Relaxed structures from a DFT study of Te on C's site at the intrinsic stacking fault on (111) in C (Fd-3m)

They can include metastable forms, forms that only their symmetry keeps from distorting, and reference structures, such as a clean host or a free molecule. Many lattices were held, and may come from another functional. Learned potentials proposed many of the starting structures, and made any amorphous part.

A periodic cell with the fault and a point defect at one site (263 C and 1 Te atoms), relaxed in r2SCAN:
264
Lattice="7.5537 -4.3611 0 0 8.7223 0 0 0 22.6721" pbc="T T T"
C 6.294 -2.185 1.504
C 2.517 -0.005 1.505
C 5.035 -0.004 1.503
C 7.553 -0.004 1.504
C 1.258 2.176 1.505
C 3.776 2.176 1.505
C 6.295 2.177 1.504
C 2.517 4.356 1.502
C 5.036 4.357 1.504
C 1.258 6.536 1.504
C 3.776 6.536 1.504
C 0 8.718 1.503
C 7.552 -2.912 2.016
C 3.777 -0.732 2.016
C 6.293 -0.731 2.016
C 2.517 1.449 2.018
C 5.036 1.449 2.016
C 1.258 3.63 2.016
C 3.776 3.63 2.016
C 6.295 3.631 2.016
C -0.001 5.81 2.017
C 2.517 5.807 2.014
C 5.035 5.81 2.017
C 1.258 7.99 2.016
C 7.551 -2.913 3.554
C 3.777 -0.736 3.553
C 6.292 -0.731 3.553
C 2.517 1.447 3.557
C 5.037 1.448 3.554
C 7.553 1.448 3.557
C 1.257 3.629 3.554
C 3.777 3.629 3.554
C 6.296 3.63 3.553
C 2.517 5.805 3.551
C 5.035 5.809 3.557
C 1.258 7.987 3.553
C 5.035 -1.46 4.069
C 7.548 -1.457 4.063
C 1.256 0.718 4.066
C 3.779 0.718 4.066
C 6.294 0.721 4.07
C 2.517 2.904 4.067
C 5.04 2.904 4.063
C 7.553 2.901 4.069
C 1.258 5.081 4.069
C 3.776 5.081 4.069
C 6.294 5.082 4.07
C 2.517 7.253 4.059
C 5.036 -1.463 5.611
C 7.545 -1.456 5.596
C 1.253 0.714 5.601
C 3.781 0.714 5.601
C 6.295 0.72 5.612
C 2.517 2.906 5.605
C 5.043 2.905 5.596
C 7.552 2.899 5.611
C 1.257 5.081 5.611
C 3.777 5.081 5.611
C 6.293 5.081 5.612
C 2.517 7.246 5.589
C 6.295 -2.187 6.124
C 2.517 -0.041 6.089
C 5.039 -0.01 6.125
C 7.553 -0.006 6.125
C 1.239 2.184 6.098
C 3.795 2.184 6.098
C 6.293 2.174 6.124
C 2.517 4.359 6.127
C 5.035 4.355 6.125
C 7.549 4.351 6.125
C 1.257 6.531 6.122
C 3.778 6.531 6.121
C 2.517 -0.046 7.611
C 1.242 2.179 7.622
C 3.793 2.179 7.622
C 6.297 -2.188 7.669
C 5.044 -0.014 7.671
C 6.291 2.173 7.669
C 7.544 4.348 7.671
C 0.001 4.357 7.672
C 2.517 4.368 7.674
C 5.033 4.357 7.672
C 1.253 6.533 7.667
C 3.781 6.533 7.667
C 2.517 1.409 7.935
C 5.041 -2.91 8.186
C 7.546 -2.925 8.188
C 3.791 -0.746 8.181
C 6.307 -0.738 8.193
C 5.042 1.436 8.188
C 7.547 1.451 8.186
C 1.267 3.648 8.196
C 3.767 3.648 8.196
C 6.281 3.624 8.193
C 2.517 5.825 8.193
C 1.243 7.976 8.181
C 5.056 -2.891 9.735
C 3.835 -0.799 9.743
C 6.318 -0.737 9.743
C 7.532 1.471 9.735
C 6.27 3.625 9.743
C 2.517 5.856 9.743
C 1.2 7.924 9.743
C 7.486 -2.94 9.753
C 5.102 1.421 9.753
C 1.233 3.763 9.76
C 3.802 3.763 9.76
Te 2.517 1.571 9.874
C 2.517 -1.452 10.269
C 5.083 -1.494 10.258
C 6.339 0.719 10.261
C 0.015 2.908 10.28
C 5.019 2.908 10.28
C 7.505 2.868 10.258
C 6.249 5.08 10.261
C 1.215 5.179 10.265
C 3.82 5.179 10.265
C 0.999 0.529 10.353
C 4.035 0.529 10.353
C 2.517 3.534 10.469
C 5.066 -1.47 11.84
C 6.303 0.726 11.839
C 0.015 2.908 11.841
C 5.019 2.908 11.841
C 7.522 2.891 11.84
C 2.517 3.287 11.815
C 1.216 5.149 11.848
C 3.818 5.149 11.848
C 6.285 5.087 11.84
C 2.517 7.267 11.843
C 1.201 0.642 11.88
C 3.833 0.642 11.88
C 2.517 1.336 12.309
C 5.061 -2.886 12.37
C 7.549 -2.916 12.375
C 3.806 -0.77 12.38
C 6.305 -0.728 12.358
C 5.039 1.445 12.375
C 7.527 1.475 12.37
C 6.283 3.634 12.358
C 1.231 3.712 12.384
C 3.803 3.712 12.383
C 2.517 5.837 12.36
C 1.228 7.952 12.38
C 5.044 -2.9 13.93
C 7.551 -2.905 13.927
C 3.783 -0.739 13.931
C 6.296 -0.724 13.924
C 2.517 1.445 13.878
C 5.037 1.456 13.927
C 7.545 1.461 13.93
C 6.293 3.637 13.924
C 1.251 3.652 13.926
C 3.784 3.652 13.926
C 2.517 5.821 13.925
C 1.252 7.983 13.931
C 6.295 -3.632 14.444
C 5.04 -1.453 14.448
C 1.26 0.726 14.43
C 3.774 0.726 14.43
C 6.293 0.729 14.444
C 0 2.913 14.441
C 2.518 2.911 14.413
C 5.035 2.913 14.441
C 7.548 2.908 14.448
C 1.256 5.097 14.446
C 3.779 5.097 14.446
C 2.518 7.266 14.446
C 6.295 -3.634 15.979
C 2.517 -1.453 15.98
C 5.038 -1.452 15.981
C 1.26 0.728 15.97
C 3.774 0.728 15.971
C 6.294 0.727 15.979
C 0 2.909 15.977
C 2.517 2.907 15.962
C 5.035 2.909 15.976
C 7.551 2.909 15.981
C 1.258 5.093 15.979
C 3.777 5.093 15.979
C 3.777 -2.179 16.493
C 6.296 -2.18 16.492
C 0 0.001 16.489
C 2.517 0.002 16.487
C 5.034 0.001 16.489
C 1.26 2.181 16.483
C 3.775 2.181 16.483
C 6.293 2.181 16.492
C 0 4.363 16.49
C 2.518 4.362 16.484
C 5.035 4.362 16.49
C 1.258 6.544 16.493
C 3.777 -2.18 18.028
C 6.295 -2.181 18.028
C 0 0.001 18.027
C 2.517 0.001 18.026
C 5.035 0 18.027
C 1.26 2.181 18.023
C 3.775 2.181 18.023
C 6.293 2.18 18.028
C 0 4.361 18.027
C 2.518 4.36 18.024
C 5.035 4.361 18.027
C 1.258 6.542 18.028
C 5.036 -2.908 18.54
C 1.259 -0.727 18.539
C 3.776 -0.727 18.539
C 6.294 -0.727 18.539
C 0.001 1.454 18.538
C 2.517 1.454 18.537
C 5.034 1.454 18.538
C 1.259 3.634 18.537
C 3.776 3.633 18.537
C 6.294 3.634 18.539
C -0.001 5.814 18.54
C 2.517 5.814 18.538
C 3.776 -0.728 20.077
C 6.294 -0.728 20.076
C 0 1.452 20.076
C 2.517 1.452 20.076
C 5.035 1.452 20.076
C 1.259 3.632 20.076
C 3.776 3.632 20.076
C 6.294 3.633 20.076
C -0.001 5.813 20.077
C 2.517 5.813 20.076
C 5.035 5.813 20.077
C 1.259 7.994 20.077
C 5.035 -1.455 20.588
C 1.259 0.725 20.588
C 3.776 0.725 20.588
C 6.294 0.725 20.588
C 0 2.906 20.588
C 2.518 2.905 20.588
C 5.035 2.906 20.588
C 1.258 5.086 20.588
C 3.776 5.086 20.588
C 6.295 5.086 20.588
C 0 7.267 20.588
C 2.517 7.267 20.588
C 5.035 -1.457 22.126
C 1.259 0.724 22.126
C 3.776 0.724 22.126
C 6.294 0.724 22.126
C 0 2.905 22.126
C 2.517 2.904 22.126
C 5.035 2.905 22.126
C 1.258 5.085 22.126
C 3.776 5.085 22.126
C 6.294 5.085 22.126
C -0.001 7.266 22.126
C 2.517 7.266 22.126
C 6.294 -2.184 22.638
C 2.517 -0.003 22.639
C 5.035 -0.003 22.638
C 7.553 -0.003 22.638
C 1.259 2.177 22.639
C 3.776 2.177 22.639
C 6.294 2.178 22.638
C 2.517 4.357 22.637
C 5.035 4.358 22.638
C 1.258 6.538 22.638
C 3.776 6.538 22.638
C 0 8.719 22.638

A periodic cell with the fault and a point defect at one site (263 C and 1 Te atoms), relaxed in r2SCAN:
264
Lattice="7.5537 -4.3611 0 0 8.7223 0 0 0 22.6721" pbc="T T T"
C 3.796 -2.171 1.493
C 6.315 -2.169 1.493
C 0.025 0.014 1.485
C 2.539 0.011 1.493
C 5.055 0.01 1.491
C 1.279 2.193 1.493
C 3.797 2.192 1.494
C 6.318 2.193 1.49
C 0.019 4.372 1.493
C 2.537 4.372 1.49
C 5.058 4.374 1.49
C 1.28 6.552 1.493
C 5.058 -2.895 2.004
C 1.284 -0.713 2.002
C 3.799 -0.716 2.004
C 6.313 -0.714 2.003
C 0.024 1.467 2.002
C 2.54 1.466 2.007
C 5.059 1.464 2
C 1.279 3.647 2.004
C 3.798 3.649 2
C 6.327 3.653 1.991
C 0.023 5.827 2.004
C 2.539 5.824 2.003
C 5.065 -2.891 3.54
C 1.29 -0.713 3.538
C 3.804 -0.716 3.539
C 6.317 -0.71 3.537
C 0.028 1.473 3.538
C 2.545 1.469 3.545
C 5.07 1.472 3.531
C 1.283 3.652 3.538
C 3.81 3.654 3.531
C 6.34 3.66 3.513
C 0.029 5.83 3.54
C 2.545 5.824 3.536
C 6.332 -3.612 4.045
C 2.547 -1.451 4.044
C 3.808 0.739 4.048
C 0.018 2.93 4.044
C 2.545 2.928 4.048
C 5.096 2.941 4.005
C 0.038 7.288 4.045
C 5.062 -1.439 4.055
C 1.287 0.742 4.057
C 6.324 0.744 4.052
C 1.285 5.102 4.055
C 3.806 5.104 4.052
C 5.115 2.952 5.504
C 6.332 -3.607 5.585
C 2.548 -1.462 5.573
C 5.061 -1.44 5.599
C 1.281 0.738 5.602
C 3.821 0.741 5.582
C 6.329 0.749 5.591
C 0.01 2.936 5.574
C 2.553 2.938 5.582
C 1.284 5.102 5.598
C 3.814 5.105 5.591
C 0.043 7.285 5.585
C 3.886 2.244 6.004
C 3.807 -2.175 6.114
C 6.315 -2.16 6.113
C 0.027 0.015 6.114
C 2.544 -0.027 6.082
C 5.066 0.014 6.109
C 1.252 2.215 6.083
C 6.354 2.208 6.083
C 0.021 4.382 6.114
C 2.546 4.379 6.109
C 5.09 4.397 6.083
C 1.287 6.547 6.113
C 4.179 2.415 7.404
C 2.522 -0.225 7.592
C 6.379 2.207 7.643
C 1.073 2.296 7.594
C 5.102 4.42 7.644
C 6.278 -2.159 7.677
C 0.018 0.009 7.67
C 5.056 0.019 7.653
C 7.547 0.039 7.677
C 2.545 4.369 7.653
C 1.269 6.514 7.677
C 3.809 6.515 7.677
C 5.148 1.509 8.121
C 3.881 3.704 8.12
C 5.054 -2.892 8.185
C 7.51 -2.893 8.195
C 3.801 -0.774 8.19
C 6.294 -0.71 8.193
C 1.233 3.678 8.191
C 6.325 3.651 8.181
C 0.023 5.821 8.185
C 2.532 5.805 8.193
C 1.249 7.947 8.194
Te 2.688 1.544 8.312
C 6.26 -0.731 9.749
C 7.525 1.439 9.744
C 4.971 1.459 9.731
C 3.749 3.575 9.731
C 6.273 3.621 9.741
C 2.497 5.787 9.749
C 5.009 5.797 9.744
C 7.51 -2.918 9.777
C 3.742 -0.749 9.777
C 1.222 3.615 9.778
C 1.228 7.962 9.776
C 2.384 1.38 10.182
C 5.003 -1.472 10.276
C 7.512 -1.465 10.285
C 6.251 0.715 10.261
C 5 2.887 10.263
C 7.522 2.88 10.273
C 1.227 5.069 10.276
C 3.745 5.055 10.26
C 6.255 5.074 10.273
C 2.488 7.238 10.285
C 1.156 0.668 10.406
C 3.725 0.687 10.406
C 2.456 2.883 10.406
C 5.005 -1.476 11.848
C 6.259 0.708 11.84
C 4.995 2.884 11.844
C 7.514 2.879 11.849
C 1.224 5.072 11.848
C 3.743 5.066 11.84
C 6.251 5.067 11.848
C 7.518 -1.473 11.858
C 1.169 0.674 11.935
C 3.754 0.688 11.922
C 2.473 2.907 11.922
C 2.484 7.247 11.858
C 7.497 -2.929 12.403
C 3.748 -0.759 12.398
C 6.261 -0.745 12.368
C 2.472 1.427 12.437
C 5.01 1.434 12.388
C 7.517 1.433 12.365
C 1.217 3.625 12.398
C 3.747 3.621 12.388
C 6.256 3.611 12.365
C 2.486 5.795 12.368
C 5 5.794 12.365
C 1.212 7.957 12.403
C 3.75 -0.752 13.949
C 6.265 -0.74 13.934
C 5.015 1.441 13.943
C 7.525 1.437 13.932
C 1.224 3.623 13.949
C 3.756 3.622 13.944
C 6.268 3.619 13.933
C 2.491 5.795 13.934
C 5.007 5.799 13.932
C 7.515 -2.919 13.952
C 2.488 1.436 13.97
C 1.229 7.968 13.953
C 5.011 -1.471 14.454
C 7.523 -1.465 14.46
C 1.228 0.709 14.468
C 3.755 0.71 14.465
C 6.271 0.713 14.453
C 2.492 2.896 14.465
C 5.014 2.895 14.456
C 7.526 2.889 14.456
C 1.232 5.075 14.454
C 3.753 5.074 14.453
C 6.265 5.073 14.455
C 2.493 7.247 14.461
C 5.019 -1.466 15.988
C 7.533 -1.463 15.991
C 1.237 0.714 15.994
C 3.761 0.715 15.992
C 6.278 0.716 15.988
C 2.5 2.9 15.993
C 5.019 2.898 15.989
C 7.533 2.895 15.989
C 1.24 5.08 15.988
C 3.759 5.079 15.988
C 6.273 5.076 15.989
C 2.5 7.255 15.991
C 6.278 -2.191 16.501
C 2.502 -0.011 16.501
C 5.022 -0.011 16.5
C 7.537 -0.008 16.5
C 1.242 2.172 16.501
C 3.762 2.172 16.501
C 6.278 2.171 16.501
C 2.502 4.354 16.5
C 5.019 4.352 16.5
C 7.535 4.35 16.502
C 1.242 6.532 16.501
C 3.762 6.532 16.501
C 6.286 -2.186 18.034
C 2.51 -0.005 18.034
C 5.028 -0.006 18.034
C 7.545 -0.004 18.034
C 1.25 2.176 18.034
C 3.769 2.176 18.033
C 6.286 2.175 18.034
C 2.509 4.358 18.034
C 5.027 4.356 18.034
C 7.544 4.355 18.034
C 1.25 6.537 18.034
C 3.769 6.536 18.034
C 7.547 -2.911 18.544
C 3.771 -0.731 18.544
C 6.289 -0.731 18.544
C 5.03 1.45 18.544
C 2.512 1.45 18.543
C 7.547 1.45 18.545
C 1.253 3.631 18.544
C 3.77 3.631 18.544
C 6.288 3.63 18.545
C 2.511 5.812 18.544
C 5.029 5.811 18.545
C 1.252 7.991 18.544
C 5.037 -2.907 20.077
C 1.26 -0.726 20.077
C 3.778 -0.726 20.077
C 6.296 -0.727 20.077
C 0.001 1.454 20.077
C 2.52 1.455 20.076
C 5.037 1.454 20.077
C 1.26 3.635 20.077
C 3.778 3.635 20.077
C 6.296 3.635 20.077
C 0.001 5.815 20.077
C 2.519 5.816 20.077
C 6.298 -3.632 20.587
C 2.522 -1.452 20.587
C 5.039 -1.452 20.587
C 1.263 0.729 20.586
C 3.78 0.729 20.587
C 6.298 0.728 20.587
C 0.004 2.909 20.587
C 2.522 2.909 20.587
C 5.039 2.909 20.587
C 1.262 5.09 20.587
C 3.78 5.09 20.587
C 0.004 7.27 20.587
C 6.306 -3.628 22.12
C 2.529 -1.448 22.121
C 5.046 -1.448 22.121
C 1.271 0.734 22.118
C 3.788 0.733 22.12
C 6.306 0.733 22.12
C 0.011 2.914 22.121
C 2.529 2.913 22.12
C 5.047 2.913 22.121
C 1.27 5.094 22.121
C 3.787 5.094 22.12
C 0.012 7.275 22.12
C 3.79 -2.174 22.631
C 6.308 -2.173 22.631
C 0.016 0.009 22.627
C 2.532 0.008 22.631
C 5.048 0.007 22.63
C 1.273 2.188 22.631
C 3.79 2.188 22.632
C 6.309 2.188 22.63
C 0.012 4.368 22.631
C 2.53 4.368 22.63
C 5.049 4.369 22.63
C 1.272 6.549 22.631

A periodic cell with the fault and a point defect at one site (263 C and 1 Te atoms), relaxed in r2SCAN:
264
Lattice="7.5537 -4.3611 0 0 8.7223 0 0 0 22.6721" pbc="T T T"
C 7.534 -4.351 1.488
C 6.272 -2.168 1.487
C 2.497 0.011 1.491
C 5.011 0.014 1.482
C 7.531 0.013 1.487
C 1.239 2.192 1.491
C 3.756 2.193 1.491
C 6.275 2.193 1.491
C 2.499 4.372 1.488
C 5.017 4.373 1.491
C 1.239 6.552 1.49
C 3.756 6.553 1.49
C 5.013 -2.895 2.002
C 7.53 -2.897 1.998
C 3.752 -0.713 1.999
C 6.262 -0.708 1.989
C 2.496 1.466 2.004
C 5.012 1.468 2
C 7.532 1.467 2.002
C 1.238 3.649 1.998
C 3.757 3.647 2.001
C 6.276 3.647 2
C 2.497 5.824 2
C 1.237 8.006 2.001
C 5.007 -2.892 3.537
C 7.52 -2.889 3.529
C 3.746 -0.713 3.535
C 6.25 -0.701 3.511
C 2.491 1.469 3.542
C 5.008 1.473 3.535
C 7.525 1.47 3.538
C 1.226 3.654 3.528
C 3.753 3.652 3.536
C 6.273 3.652 3.534
C 2.492 5.824 3.533
C 1.232 8.007 3.536
C 6.266 -3.618 4.049
C 4.998 -1.434 4.042
C 7.494 -1.42 4.003
C 1.228 0.739 4.046
C 6.258 0.749 4.042
C 2.491 2.928 4.045
C 5.018 2.93 4.042
C 1.229 5.104 4.049
C 2.489 7.271 4.04
C 3.749 0.743 4.054
C 7.528 2.922 4.053
C 3.751 5.102 4.052
C 7.475 -1.409 5.502
C 6.261 -3.612 5.588
C 4.993 -1.437 5.582
C 1.215 0.741 5.579
C 3.755 0.738 5.599
C 6.258 0.755 5.582
C 2.483 2.939 5.579
C 5.026 2.936 5.572
C 7.528 2.922 5.596
C 1.222 5.106 5.588
C 3.752 5.101 5.595
C 2.488 7.26 5.569
C 1.151 2.245 6.002
C 6.236 -2.153 6.08
C 2.493 -0.028 6.078
C 5.009 0.015 6.111
C 7.499 0.037 6.08
C 3.783 2.215 6.081
C 6.275 2.201 6.111
C 2.49 4.38 6.106
C 5.015 4.382 6.112
C 7.524 4.375 6.107
C 1.229 6.548 6.111
C 3.749 6.546 6.11
C 0.857 2.42 7.402
C 6.21 -2.153 7.64
C 2.516 -0.23 7.586
C 7.488 0.06 7.642
C 3.959 2.296 7.594
C 7.534 -4.342 7.651
C 5.018 0.01 7.667
C 6.311 2.203 7.675
C 2.49 4.37 7.65
C 5.041 4.4 7.675
C 1.226 6.515 7.674
C 3.767 6.513 7.674
C 7.442 -2.851 8.119
C 1.155 3.706 8.117
C 3.787 -0.776 8.19
C 6.263 -0.709 8.178
C 5.077 1.469 8.192
C 7.534 1.47 8.182
C 3.802 3.679 8.189
C 6.295 3.652 8.191
C 2.503 5.805 8.19
C 5.013 5.821 8.182
C 1.234 7.948 8.187
Te 2.344 1.537 8.308
C 5.063 -2.921 9.741
C 6.315 -0.738 9.738
C 0.063 1.461 9.728
C 1.285 3.577 9.728
C 6.328 3.631 9.747
C 0.025 5.798 9.741
C 2.537 5.788 9.746
C 3.807 -0.759 9.773
C 5.079 1.445 9.774
C 3.812 3.617 9.775
C 1.293 7.975 9.774
C 2.652 1.386 10.179
C 6.337 -3.644 10.258
C 5.066 -1.48 10.27
C 6.333 0.714 10.271
C 0.034 2.888 10.26
C 5.076 2.898 10.282
C 1.289 5.057 10.258
C 3.807 5.07 10.273
C 2.547 7.24 10.282
C 0.031 7.252 10.273
C 1.309 0.69 10.402
C 3.878 0.671 10.402
C 2.579 2.885 10.403
C 6.328 -3.652 11.837
C 5.074 -1.48 11.846
C 6.337 0.707 11.846
C 0.038 2.885 11.841
C 1.291 5.068 11.837
C 3.81 5.074 11.845
C 0.029 7.248 11.845
C 1.28 0.69 11.919
C 3.865 0.676 11.932
C 2.56 2.909 11.919
C 5.069 2.89 11.855
C 2.55 7.249 11.855
C 5.07 -2.927 12.362
C 3.822 -0.763 12.4
C 6.332 -0.748 12.363
C 0.024 1.435 12.385
C 2.562 1.429 12.434
C 5.09 1.434 12.4
C 1.287 3.623 12.386
C 3.817 3.627 12.395
C 6.326 3.617 12.366
C 0.034 5.795 12.362
C 2.548 5.797 12.365
C 1.286 7.965 12.395
C 5.062 -2.923 13.929
C 3.804 -0.753 13.95
C 6.319 -0.741 13.93
C 0.019 1.443 13.941
C 5.072 1.444 13.95
C 1.278 3.624 13.941
C 3.809 3.625 13.946
C 6.323 3.622 13.932
C 0.026 5.8 13.93
C 2.542 5.797 13.931
C 1.284 7.972 13.946
C 2.546 1.438 13.967
C 6.317 -3.647 14.45
C 5.061 -1.471 14.453
C 1.279 0.712 14.462
C 3.805 0.711 14.466
C 6.322 0.713 14.453
C 0.019 2.896 14.453
C 2.541 2.898 14.462
C 5.064 2.898 14.458
C 1.281 5.076 14.45
C 3.802 5.076 14.451
C 2.541 7.249 14.458
C 0.023 7.253 14.452
C 5.055 -1.465 15.986
C 1.272 0.716 15.99
C 3.797 0.716 15.992
C 6.314 0.716 15.987
C 0.014 2.899 15.986
C 2.534 2.901 15.99
C 5.054 2.9 15.988
C 1.275 5.08 15.985
C 3.793 5.081 15.986
C 6.309 5.078 15.985
C 0.014 7.258 15.986
C 2.534 7.257 15.988
C 3.792 -2.189 16.498
C 6.309 -2.189 16.498
C 2.532 -0.009 16.498
C 5.053 -0.01 16.499
C 1.272 2.173 16.498
C 3.792 2.173 16.498
C 6.309 2.172 16.498
C 0.015 4.353 16.498
C 2.532 4.355 16.498
C 5.05 4.354 16.498
C 1.272 6.533 16.498
C 0.012 8.713 16.498
C 3.784 -2.184 18.031
C 6.302 -2.185 18.031
C 2.524 -0.004 18.031
C 5.044 -0.005 18.031
C 1.265 2.177 18.031
C 3.784 2.177 18.031
C 6.302 2.176 18.031
C 0.007 4.357 18.031
C 2.525 4.359 18.031
C 5.042 4.358 18.031
C 1.265 6.538 18.031
C 0.006 8.718 18.031
C 5.041 -2.91 18.542
C 1.263 -0.73 18.541
C 3.782 -0.73 18.541
C 6.3 -0.73 18.542
C 0.004 1.451 18.541
C 2.522 1.451 18.54
C 5.041 1.451 18.541
C 1.264 3.632 18.541
C 3.781 3.632 18.541
C 6.299 3.631 18.542
C 0.005 5.812 18.542
C 2.523 5.813 18.542
C 5.034 -2.906 20.074
C 7.551 -2.906 20.075
C 1.256 -0.725 20.074
C 3.774 -0.725 20.074
C 6.293 -0.726 20.075
C 2.515 1.455 20.073
C 5.033 1.455 20.074
C 7.551 1.455 20.074
C 1.257 3.636 20.074
C 3.774 3.636 20.074
C 6.292 3.635 20.075
C 2.516 5.817 20.075
C 6.29 -3.632 20.585
C 2.513 -1.451 20.585
C 5.031 -1.451 20.584
C 7.549 -1.451 20.585
C 1.254 0.73 20.584
C 3.771 0.73 20.584
C 6.29 0.73 20.584
C 2.513 2.91 20.584
C 5.031 2.91 20.585
C 7.549 2.91 20.585
C 1.255 5.091 20.585
C 3.773 5.091 20.585
C 6.283 -3.628 22.118
C 2.506 -1.447 22.118
C 5.023 -1.447 22.117
C 7.542 -1.447 22.118
C 1.247 0.733 22.118
C 3.764 0.734 22.116
C 6.283 0.734 22.117
C 2.506 2.914 22.118
C 5.024 2.914 22.119
C 7.542 2.914 22.118
C 1.248 5.095 22.117
C 3.766 5.094 22.118
C 7.541 -4.354 22.628
C 3.763 -2.173 22.629
C 6.28 -2.173 22.627
C 2.504 0.008 22.629
C 5.019 0.01 22.625
C 7.54 0.009 22.627
C 1.246 2.188 22.629
C 3.763 2.189 22.629
C 6.281 2.188 22.629
C 2.505 4.368 22.627
C 5.023 4.369 22.629
C 1.246 6.549 22.629
